DFT-PBEsol gives ZrAu2Al intermetallic [P6_3/mmc, hexagonal] a compression modulus of 153 GPa. DFT-PBEsol gives ordered GaAs0.2Sb0.8 [R3m, rhombohedral] a compression modulus of 54 GPa. DFT-HSE06 gives Sc2SbSe [R-3m, rhombohedral] a compression modulus of 79 GPa. DFT-PBEsol predicts that Ga2AlN2As [Cm] has a compression modulus of 131 GPa. PET-OMat-S (machine-learned potential) gives TiWAl intermetallic [Cmcm, orthorhombic] a compression modulus of 164 GPa. DFT-PBEsol gives Pd2RhAl3 intermetallic [P-3m1, trigonal] a compression modulus of 184 GPa. DFT-PBEsol gives NaAsF6 [R-3] a compression modulus of 7 GPa. DFT-PBEsol gives YCoNiB2 [I-4m2] a compression modulus of 151 GPa.